First-principles data

Crystal & Space group & lab value & Theory & Result \\
\hline
BaCa$_3$Zn & P2$_1$/m, no. 11 & - & r²SCAN & magnetic moment 0.00 μB per atom \\
Rh5Ir & P4/mmm & - & r²SCAN & interband ε2 (0.5 eV) 104; interband ε2 (0.75 eV) 65; interband ε2 (1 eV) 56; interband ε2 (1.25 eV) 52; interband ε2 (1.5 eV) 48; interband ε2 (2 eV) 33 \\
MgH$_{10}$As$_4$O$_{16}$ & P$\bar{1}$, no. 2 & - & r2SCAN+rVV10 & volume 10.2 Å³ per atom \\
MnPdRhS4 & Imma & - & r²SCAN & plasma frequency 2.54 eV; rms Fermi velocity 2.85 ×10⁵ m/s; resistivity times mean free path 24.7 ×10⁻¹⁶ Ω m²; lowest plasma frequency 2.28 eV; highest plasma frequency 2.90 eV; resistivity times mean free path along best axis 19.6 ×10⁻¹⁶ Ω m² \\
Ba$_6$AsN$_2$Br$_3$ & C2/m, no. 12 & - & r2SCAN+rVV10 & formation energy -1.60 eV per atom \\
Li$_2$Pd$_3$Ge & P$\bar{3}$m1, no. 164 & - & r²SCAN & mean Bader basin volume (Li) 3.0 Å³; mean Bader basin volume (Pd) 20.0 Å³; mean Bader basin volume (Ge) 14.2 Å³ \\
ordered Pd$_2$Sb$_{0.5}$P$_{0.5}$ & Cmc2$_1$, no. 36 & - & HSE & computed band gap 0.00 eV \\
In$_2$S$_3$ & Cmc2$_1$, no. 36 & - & r2SCAN with spin–orbit coupling & valence spin splitting 10 meV; conduction spin splitting 0.00 meV \\
USb$_2$ & P4/nmm, no. 129 & - & r2SCAN+rVV10 & states at the Fermi level per eV per atom of its element (U 6d) 0.14; states at the Fermi level per eV per atom of its element (U 5f) 1.05; states at the Fermi level per eV per atom of its element (Sb 5s) 0.026; states at the Fermi level per eV per atom of its element (Sb 5p) 0.22 \\
Au$_5$In & R32, no. 155 & - & r²SCAN & bulk modulus 138 GPa \\
NiMnP$_2$O$_7$ & C2, no. 5 & - & r2SCAN+U & field gradient Vzz (Ni) 1.17 ×10²¹ V/m²; field gradient's asymmetry (Ni) 0.49; quadrupole coupling size (Ni) 4.59 MHz; highest NQR line (Ni) 2.38 MHz; field gradient Vzz (Mn) 7.13 ×10²¹ V/m²; field gradient's asymmetry (Mn) 0.25 \\
CsBaPSe$_4$ & P2$_1$/m, no. 11 & - & r2SCAN+rVV10 & mean Bader charge (Cs) 0.82 e; mean Bader charge (Ba) 1.47 e; mean Bader charge (P) 0.54 e; mean Bader charge (Se) -0.71 e \\
Y3IrIn5 & P-62m & - & r²SCAN & mean Bader charge (Y) 1.62 e; mean Bader charge (Ir) -1.80 e; mean Bader charge (In) -0.61 e \\
Cs$_3$ScPu$_2$Se$_6$ & C2/m, no. 12 & - & r2SCAN+rVV10 & volume 32.0 Å³ per atom \\
K3Se2S & P-62m & - & HSE & computed least direct gap 2.23 eV; computed band gap with spin-orbit coupling 1.59 eV; computed least direct gap with spin-orbit coupling 2.12 eV \\
Tl$_3$NbS$_4$ & I$\bar{4}$3m, no. 217 & optical gap 2.5 eV (optical transmittance edge), band gap 2.58 eV & HSE & computed least direct gap 3.13 eV; computed band gap with spin-orbit coupling 2.60 eV; computed least direct gap with spin-orbit coupling 2.93 eV \\